First-principles data

With PBE+D3(BJ), we obtain for CdCl2-type NiI2 (R-3m) (remark: not the ground state) a volume per atom of 28.4 Å³/atom.